Task: estimate the revTPSS result for rhombohedral tin zinc telluride SnZnTe2 (space group R-3m, #166) (at 3 GPa).
Answer: calculated bandgap energy 0.00 eV